First-principles data

* LiBa₂OsO₆ (Fm3̄m, no. 225): r²SCAN magnetic moment per atom 0.10 μB/atom
* Co2FeS4 (Fd-3m): r²SCAN magnetic moment per atom 0.00 μB/atom
* ScZr2Ga2 (P4/mbm): r²SCAN magnetic moment per atom 0.21 μB/atom
* TiV2Mn3 (P4/mmm): r²SCAN magnetic moment per atom 0.21 μB/atom
* CsPt₄O₈ (R3̄m, no. 166): r²SCAN magnetic moment per atom 0.08 μB/atom
* Na₃EuI₆ (C2, no. 5): r2SCAN+rVV10 magnetic moment per atom 0.00 μB/atom
* HfMn₂ (R3̄m, no. 166): r²SCAN magnetic moment per atom 0.71 μB/atom
* FePt₅ (P4/mmm, no. 123): r²SCAN magnetic moment per atom 0.78 μB/atom
* NaAlVCl₆ (P3̄1c, no. 163): r2SCAN+U magnetic moment per atom 0.00 μB/atom
* Ca5Al (Pnma): r²SCAN magnetic moment per atom 0.07 μB/atom
* Fe3(HPO4)4·4H2O (P21/c): r2SCAN+U magnetic moment per atom 0.00 μB/atom
* CaNiSbO(PO₄)₂ (Pnma, no. 62): r2SCAN+U magnetic moment per atom 0.00 μB/atom
* CaCu₃O₄ (Cmmm, no. 65): r2SCAN+U magnetic moment per atom 0.00 μB/atom
* Fe4Ni15Pt (P4/mmm): r²SCAN magnetic moment per atom 1.18 μB/atom
* HfMnCo₄ (F4̄3m, no. 216): r²SCAN magnetic moment per atom 1.58 μB/atom
* HfCuAl (Imma, no. 74): r²SCAN magnetic moment per atom 0.31 μB/atom
* BaCu₂Ge₃O₉·H₂O (Cmcm, no. 63): r²SCAN magnetic moment per atom 0.11 μB/atom
* Ca6Zn2N (Fm-3m): r²SCAN magnetic moment per atom 0.09 μB/atom
* Ti₆O₁₁ (P1̄, no. 2): r2SCAN+U magnetic moment per atom 0.03 μB/atom
* NaBaNpCl6 (P-31c): r2SCAN+rVV10 magnetic moment per atom 0.00 μB/atom
* MnPtSbO₆ (C2/c, no. 15): r2SCAN+U magnetic moment per atom 0.44 μB/atom
* Ce3Si6N11 (P4bm): r²SCAN magnetic moment per atom 0.15 μB/atom
* Mg₅MnS₆ (C2/m, no. 12): r²SCAN magnetic moment per atom 0.00 μB/atom
* Y₇OsBr₁₂ (R3̄, no. 148): r2SCAN+rVV10 magnetic moment per atom 0.05 μB/atom
* KLiMnI4 (I-4): r2SCAN+U+rVV10 magnetic moment per atom 0.00 μB/atom
* Sr₂AlVO₅ (Ima2, no. 46): r2SCAN+U magnetic moment per atom 0.00 μB/atom
* NaNiPuSe₃ (Cmcm, no. 63): r²SCAN magnetic moment per atom 0.00 μB/atom
* NiTi₃S₆ (P3̄1c, no. 163): r²SCAN magnetic moment per atom 0.03 μB/atom
* RbRhNpSe₃ (P2₁/m, no. 11): r2SCAN+rVV10 magnetic moment per atom 0.00 μB/atom
* MnZn₃ (I4/mmm, no. 139): r²SCAN magnetic moment per atom 0.00 μB/atom
* ScCrRh₁₄ (P4/mmm, no. 123): r²SCAN magnetic moment per atom 0.00 μB/atom
* NiRh₆Ir₂ (P1̄, no. 2): r²SCAN magnetic moment per atom 0.27 μB/atom